Calculated properties

compound; space group; theory; remark; result
Sc2FeZn3; R-3m; r2SCAN; metallic, and in good metals electrons carry most of the heat; "Pugh's ratio B/G 1.80; longitudinal wave speed c_L 5.29 km/s; transverse speed of sound 2.98 km/s; mean acoustic wave velocity 3.32 km/s; Debye temperature T_D 391 K; minimum lattice thermal conductivity κ_min 0.98 W/mK"
CrPd2Ag; P4/mmm; r2SCAN; -; average interband dielectric loss factor ε″ over the 800–2500 nm band 33
pyrite-type ZnSe2; Pa-3; HSE06; -; "calculated direct band gap 2.00 eV; calculated band gap including spin-orbit coupling 1.65 eV"
Y4GeTe2S; P2/m; r2SCAN+rVV10; -; "V_zz at the Ge nucleus -0.88 ×10²¹ V/m²; germanium electric field gradient (EFG) asymmetry parameter 0.55; modulus of the germanium nuclear quadrupole coupling e²Qq/h 4.17 MHz; highest Ge NQR frequency 0.678 MHz; V_zz at the S nucleus -0.80 ×10²¹ V/m²; sulfur electric field gradient (EFG) asymmetry parameter 0.74"
Ru2HfAl; P4/mmm; r2SCAN; -; "interband part of Im ε(ω) at a photon energy of 3 eV 15; interband part of Im ε(ω) at a photon energy of 5 eV 15"
ordered Ba0.8Ca0.2H2; R-3m; HSE06; -; "calculated direct band gap 3.01 eV; calculated band gap including spin-orbit coupling 1.66 eV"
La4Mg5; I4/mmm; r2SCAN; -; ρλ product along the least favorable axis 43.8 ×10⁻¹⁶ Ω m²
Cs4ZnBi2; C222_1; r2SCAN+rVV10; -; effective mass of electrons 0.21 mₑ
BaSr2Bi2; P-3m1; r2SCAN+rVV10 shifted to the HSE06 gap; -; "calculated offset of the absorption onset above the band gap 0.25 eV; direct absorption onset at α = 10 μm⁻¹ 1.95 eV; α_direct at λ = 589 nm 26 per μm; ideal solar cell efficiency η (thickness L = 0.5 μm, direct absorption) 27.2 %"
RbAuBr2Cl; C2/m; r2SCAN+rVV10; -; V/N 30.8 Å3/atom
CuPdPt2O6; Cmmm; r2SCAN+U; -; "V_zz at the Cu nucleus -22.5 ×10²¹ V/m²; copper electric field gradient (EFG) asymmetry parameter 0.09; modulus of the copper nuclear quadrupole coupling e²Qq/h 120 MHz; highest Cu NQR frequency 59.9 MHz"
Ga3ThBr7; Cm; r2SCAN+rVV10; -; "occupation n_4p per Br atom 5.3; VBM-referenced center of mass of the occupied Br 4p partial DOS -2.08 eV"
KThO(AsO4); C2/c; r2SCAN; -; "average partial charge on potassium by Bader partitioning 0.87 e; average partial charge on thorium by Bader partitioning 2.81 e; average partial charge on arsenic by Bader partitioning 2.84 e; average partial charge on oxygen by Bader partitioning -1.30 e"
K2MoOCl5; I4mm; r2SCAN+U+rVV10; -; "DOS effective mass m_d* of the conduction band 4.9 mₑ; electron effective density of states (Nc) at 300 K 2.7e+20 cm^-3; energy of the next same-spin conduction band above the lowest conduction band 0.03 eV; effective hole mass 1.6 mₑ; m_dh* 4.7 mₑ; valence band effective density of states N_v at 300 K 2.6e+20 cm^-3"
La5Zn4Ge; P4/mmm; r2SCAN; -; "V_zz at the Ge nucleus 5.23 ×10²¹ V/m²; germanium electric field gradient (EFG) asymmetry parameter 0.00; modulus of the germanium nuclear quadrupole coupling e²Qq/h 24.8 MHz; highest Ge NQR frequency 4.13 MHz"
TiNb2Ge2; P4/mbm; r2SCAN; -; "occupation n_3d per Ti atom 2.8; Ti 3d-band center vs. E_F (occupied states) -1.80 eV; occupation n_4d per Nb atom 4.5; Nb 4d-band center vs. E_F (occupied states) -2.58 eV; occupation n_4s per Ge atom 1.2; Ge 4s-band center vs. E_F (occupied states) -9.92 eV"